Simulation summary

Calculations on BaMg₂Te₃ in C2/m with DFT-r2SCAN yield a volume per atom of 32 Å^3/atom.

Calculations on Ag₃VO₄ in Cc with HSEsol yield a theoretical electronic band gap of 2.8 eV.

With DFT-r2SCAN, we obtain for Au2(O2)F6 in P-1 a volume per atom of 15 Å^3/atom.

With DFT-r2SCAN, we obtain for ScNb(BO₃)₂ in R3̄ a volume per atom of 10 Å^3/atom.

With DFT-r2SCAN, we obtain for WCuSi in P4/nmm a ΔHf of -0.1 eV/atom.

Calculations on Tm₂S₃ in P2/m with G0W0 from r²SCAN (remark: 4f levels left out) yield a minimum over k of Ec(k) − Ev(k) in r2SCAN-based G0W0 of 2.85 eV and an Eg,dir − Eg (G0W0 on r2SCAN) of 0.03 eV.

Calculations on TaON in Pca2₁ with DFT-HSE06 yield a ΔHf of -2.0 eV/atom.

With DFT-r2SCAN, we obtain for Ir₂Si₃ in P3̄m1 a net magnetic moment μ of 0.0 Bohr magnetons per atom.

With DFT-r2SCAN, we obtain for LuTaRu₄Sn₂ (112) in P4/mmm a surface energy γ of 2.1 J/m^2.

Calculations on NaMgAlIrO₆ in R3 with r²SCAN+rVV10 yield a volume per atom of 10 Å^3/atom.

Calculations on Na-ordered P2-NaCo₂O₄ with r²SCAN+U yield a ΔHf of -1.3 eV/atom.

Calculations on AgPdNbO₄ in I4/mmm with DFT-r2SCAN yield a ΔHf of -1.3 eV/atom.

With r²SCAN+rVV10, we obtain for KNbO₂ in P6₃/mmc a theoretical electronic band gap of 1.4 eV.

With DFT-r2SCAN, we obtain for Ag₃GaSiO₅ in P3 a density of 4.27 g cm⁻³, an E_compound − E_competing phases of 178 meV per atom and a cohesive energy of 4.38 eV/atom.

With r²SCAN+rVV10, we obtain for Cs₃TlI₄ in R3̄m a shear elastic modulus of 5 GPa and a modulus of elasticity of 13 GPa.

Calculations on PdScTe₃ in R3̄ with r²SCAN+rVV10 yield a volume per atom of 27 Å^3/atom.

With r²SCAN+rVV10, we obtain for Y₂TiO₅(O₂) in P2₁/m a density of 3.92 g cm⁻³, an E_compound − E_competing phases of 105 meV per atom and a cohesive energy of 6.30 eV/atom.

With DFT-HSE06, we obtain for Al6MoO12 in R-3 a volume per atom of 9 Å^3/atom.

Calculations on GaZr2MoN5 in P1 with DFT-r2SCAN yield a density of 6.28 g cm⁻³.

With DFT-r2SCAN, we obtain for Mn₂IrAl in Pm a density of 9.74 g cm⁻³, an E_compound − E_competing phases of 75 meV per atom, a cohesive energy of 4.77 eV/atom and a DOS(EF) of 0.49 per eV per atom.

With r²SCAN+rVV10, we obtain for Al₂BiSb in I4̄2d a net magnetic moment μ of 0.0 Bohr magnetons per atom.

With r²SCAN+rVV10, we obtain for In₂HfGeTe₆ in R3 a ΔHf of -0.4 eV/atom.

Calculations on Hf2V3Ga in P63/mmc with DFT-r2SCAN yield a B0 of 117 GPa.

Calculations on CsScGeS₄ in I222 with DFT-HSE06 yield a theoretical electronic band gap of 3.7 eV.

Calculations on PmScSiO₅ in C2/c with DFT-r2SCAN yield a density of 5.04 g cm⁻³ and an E_compound − E_competing phases of 40 meV per atom.

With r²SCAN+rVV10, we obtain for B₂O₂S in P1 a density of 2.05 g cm⁻³, an E_compound − E_competing phases of 37 meV per atom and a cohesive energy of 6.12 eV/atom.

With DFT-r2SCAN, we obtain for Ba2SnO3 in P63 a theoretical electronic band gap of 2.6 eV.

Calculations on TiVNi₄Zn₂Sb₄ in P4̄2m (double counting: fixed, bands: pbesol, kelvin: 600) with PBEsol+DMFT at 600 K with a fixed double counting, paramagnetic yield a DMFT spectral gap in the paramagnetic state of 0.0 eV, a DMFT quasiparticle mass enhancement m*/mb of 1.91, a DMFT-calculated electronic heat capacity coefficient per f.u. of 52.5 mJ/(mol K²), a largest long-lived local moment of the paramagnet along a single axis from dynamical mean-field theory of 1.50 Bohr magnetons and a largest unscreened (instantaneous) local moment along one axis within DMFT of 2.39 Bohr magnetons.

Calculations on Zr3O2N2I2 in P-3m1 with r²SCAN+rVV10 yield a ΔHf of -2.3 eV/atom.

With DFT-r2SCAN, we obtain for WFe₃Co₈Ga₄ in P4/mmm a volume per atom of 12 Å^3/atom.

Calculations on Cu6ZnSn in P4/mmm with DFT-r2SCAN yield a density of 8.04 g cm⁻³, an E_compound − E_competing phases of 251 meV per atom, a cohesive energy of 3.30 eV/atom and a DOS(EF) of 0.30 per eV per atom.

With DFT-r2SCAN, we obtain for CuV₈O₂₀ in C2 an energy of sulphidation by H₂S of -1.37 eV per H₂S.